Task: estimate the RPBE ΔSCF on r2SCAN+rVV10 geometries result for a Cl atom (in ClMoO2; bonded to Mo) of the adsorbed product of the step MoO2Cl2 → MoO2Cl* + Cl* on W(110), with half a layer of O in threefold hollows (2×1) (coverage 0.88 per nm²) (remark: not checked against measurements; the product may have lower forms).
Answer: Cl 2p3/2 binding energy shift relative to Cl bonded to Mo in gas-phase MoO₂Cl₂ (work function of the adsorbate-free surface added) -3.32 eV

Task: estimate the HSE06 ΔSCF on r2SCAN+rVV10 geometries result for a Cl atom (in Cl3Si; bonded to Si, and to Hf of the surface; one of 2 alike) of reacted SiCl4 (split into Cl3Si (on Hf and O) and Cl (with no bond to the surface)) on hydroxylated monoclinic HfO2(-111), with 2.3 terminal OH, 2.3 bridging OH and 2.3 H2O per nm² (coverage 0.76 per nm²) (remark: not checked against measurements; other products may be lower).
Answer: chemical shift ΔEb of the chlorine 2p3/2 binding energy relative to chlorine bonded to silicon in SiCl₄ vapour -2.60 eV

Task: estimate the PBEsol ΔSCF on r2SCAN+rVV10 geometries result for a Cl atom (in Cl5Si2; bonded to Si; one of 5 alike) of the adsorbed product of the step O-H* + Si2Cl6 → O-Si(SiCl3)Cl2* + HCl (SiCl3 = trichlorosilyl) on wurtzite ZnO(101̄0) hydroxylated to 3.0 terminal and 3.0 bridging OH plus 3.0 adsorbed H₂O per nm² (at a coverage of 0.75/nm²) (remark: not checked against measurements; the product may have lower forms).
Answer: chemical shift ΔEb of the chlorine 2p3/2 binding energy relative to chlorine bonded to silicon in Si₂Cl₆ vapour -1.57 eV

Q: What does RPBE ΔSCF on r2SCAN+rVV10 geometries give for a Cl atom (bonded to W, and to Ti of the surface; Cl-W 2.56 Å, Cl-surface Ti 2.45 Å) of intact adsorbed WOCl4 on bare TiN(100) surface (at a coverage of 0.86/nm²) (remark: not checked against measurements)?
A: The Cl 2p3/2 binding energy shift relative to Cl bonded to W in gas-phase WOCl₄ (work function of the adsorbate-free surface added) is -4.48 eV.

Task: estimate the PBEsol ΔSCF on r2SCAN+rVV10 geometries result for a Cl atom (bonded to Mo; Cl-Mo 2.54 Å) of intact adsorbed MoO2Cl2 on AlN(101̄0) surface with every topmost Al capped by one NH₂ and every topmost N by one H (at a coverage of 1.08/nm²) (remark: not checked against measurements).
Answer: chemical shift ΔEb of the chlorine 2p3/2 binding energy relative to chlorine bonded to molybdenum in MoO₂Cl₂ vapour -4.49 eV

Q: What does RPBE ΔSCF on r2SCAN+rVV10 geometries give for a Cl atom (bonded to 4 Ta of the surface) of reacted WCl5 (split into ClW (on Ta) and 4 × Cl (on Ta)) on bare Ta(110) (coverage 0.81 per nm²) (remark: not checked against measurements; other products may be lower)?
A: The Cl 2p3/2 binding energy shift relative to Cl bonded to H in gas-phase HCl (work function of the adsorbate-free surface added) is -2.82 eV.

Q: What does HSE06 ΔSCF on r2SCAN+rVV10 geometries give for a Cl atom (bonded to Zr; one of 4 alike) of intact adsorbed ZrCl4 on SiO₂(101̄0) (α-quartz) hydroxylated with 7.6 vicinal silanols per nm² (at a coverage of 0.76/nm²) (remark: not checked against measurements)?
A: The chemical shift ΔEb of the chlorine 2p3/2 binding energy relative to chlorine bonded to zirconium in ZrCl₄ vapour is -1.26 eV.

Q: What does r2SCAN ΔSCF on r2SCAN+rVV10 geometries give for a Cl atom (bonded to Al) of intact adsorbed AlCl3 on bare, unpassivated (101) surface of the anatase polymorph of TiO₂ (at a coverage of 0.86/nm²) (remark: not checked against measurements)?
A: The chemical shift ΔEb of the chlorine 2p3/2 binding energy relative to chlorine bonded to aluminum in AlCl₃ vapour is -2.20 eV, the Cl 2p3/2 binding-energy shift excluding final-state relaxation, relative to Cl bound to Al in gaseous AlCl₃ is -1.10 eV and the final-state effect on the Cl 2p3/2 core-electron binding energy shift from Cl bonded to Al in gaseous AlCl₃ is -1.10 eV.

Task: estimate the PBEsol ΔSCF on r2SCAN+rVV10 geometries result for a Cl atom (in Cl3Hf; bonded to Hf; Cl-Hf 2.29 Å) of the adsorbed product of the step HfCl4 → HfCl3* + Cl* on bare InAs(110) surface (at a coverage of 0.64/nm²) (remark: not checked against measurements; the product may have lower forms).
Answer: chemical shift ΔEb of the chlorine 2p3/2 binding energy relative to chlorine bonded to hafnium in HfCl₄ vapour -1.67 eV

Q: What does r2SCAN ΔSCF on r2SCAN+rVV10 geometries give for a Cl atom (bonded to Si of the surface) of reacted WCl5 (split into Cl4W (on Ni and Si) and Cl (on Si)) on bare NiSi(010), in the setting Pnma, whose b is the shortest axis (coverage 0.89 per nm²) (remark: not checked against measurements; the thin slab distorts; the surface is metastable, as it has a lower form; other products may be lower)?
A: The Cl 2p3/2 binding energy shift relative to Cl bonded to H in gas-phase HCl (work function of the adsorbate-free surface added) is -4.14 eV, the Cl 2p3/2 BE shift, initial-state part (adsorbate-free surface WF added, reference: Cl bonded to H in gas-phase HCl) is -0.35 eV and the Cl 2p3/2 BE shift due to final-state effects, referenced to Cl bound to H in HCl vapor (WF of the adsorbate-free surface added to the BE) is -3.79 eV.

Task: estimate the r2SCAN ΔSCF on r2SCAN+rVV10 geometries result for a Cl atom (bonded to Nb; Cl-Nb 2.34 Å) of intact adsorbed NbCl5 on Ir(111), with a quarter layer of O in fcc hollows (2×2) (coverage 0.98 per nm²) (remark: not checked against measurements; partly dissociated, with a bond stretched by over 18%; at best metastable, as a reacted form is lower; a bond of the surface opens).
Answer: ΔEB(Cl 2p3/2) + Φ(adsorbate-free surface), relative to the average over 5 Cl bonded to Nb in gaseous NbCl₅ -2.85 eV, initial-state part of the Cl 2p3/2 shift (relative to Cl bonded to Nb in gaseous NbCl5, a mean over 5 such atoms, after adding the adsorbate-free surface's work function) -1.27 eV and final-state (screening) part of the Cl 2p3/2 shift (relative to Cl bonded to Nb in gaseous NbCl5, a mean over 5 such atoms, after adding the adsorbate-free surface's work function) -1.58 eV

Q: What does HSE06 ΔSCF on r2SCAN+rVV10 geometries give for a Cl atom (bonded to Si; accepting an H bond from O) of intact adsorbed Si2Cl6 on hydroxylated (1̄11) surface of monoclinic ZrO₂ with 4.5 bridging OH groups per nm² (at a coverage of 0.75/nm²) (remark: not checked against measurements; partly dissociated, with a bond stretched by over 18%; a bond of the surface opens)?
A: The chemical shift ΔEb of the chlorine 2p3/2 binding energy relative to chlorine bonded to silicon in Si₂Cl₆ vapour is -3.49 eV.

Task: estimate the HSE06 ΔSCF on r2SCAN+rVV10 geometries result for a Cl atom (bonded to Si, and to Si of the surface; Cl-Si 2.22 Å, Cl-surface Si 2.25 Å; one of 2 alike) of intact adsorbed SiHCl3 on pristine (0001) facet of β-phase Si₃N₄ (at a coverage of 0.67/nm²) (remark: not checked against measurements; the surface is metastable, as it has a lower form; at best metastable, as a reacted form is lower).
Answer: chemical shift ΔEb of the chlorine 2p3/2 binding energy relative to chlorine bonded to silicon in SiHCl₃ vapour -0.01 eV

Task: estimate the PBEsol ΔSCF on r2SCAN+rVV10 geometries result for a Cl atom (in BCl; bonded to B) of the adsorbed product of the step O-H* + O-BCl2* → (O)2BCl* + HCl (earlier: BCl3 binds at O-H and loses Cl as HCl) on surface-hydroxylated (0001) α-Al₂O₃ (areal density of bridging OH = 15.3 nm⁻²) (at a coverage of 0.73/nm²) (remark: not checked against measurements; the product may have lower forms).
Answer: chemical shift ΔEb of the chlorine 2p3/2 binding energy relative to chlorine bonded to boron in BCl₃ vapour -4.30 eV

Q: What does HSE06 ΔSCF on r2SCAN+rVV10 geometries give for a Cl atom (in Cl2P; bonded to P; one of 2 alike) of reacted PCl3 (split into Cl2P (on Si) and Cl (on Si)) on Si(100)-(2×1) with every dimer capped by one OH and one H, the OH groups aligned on one side of the row (at a coverage of 0.85/nm²) (remark: not checked against measurements; the surface is metastable, as it has a lower form; other products may be lower)?
A: The chemical shift ΔEb of the chlorine 2p3/2 binding energy relative to chlorine bonded to phosphorus in PCl₃ vapour is -2.32 eV.

Q: What does PBEsol ΔSCF on r2SCAN+rVV10 geometries give for a Cl atom (in Cl3Hf; bonded to Hf) of reacted HfCl4 (split into Cl3Hf (on Ga and O) and Cl (on Ga)) on pristine (010) facet of β-phase Ga₂O₃ (at a coverage of 0.73/nm²) (remark: not checked against measurements; the surface is metastable, as it has a lower form; other products may be lower)?
A: The chemical shift ΔEb of the chlorine 2p3/2 binding energy relative to chlorine bonded to hafnium in HfCl₄ vapour is -2.35 eV.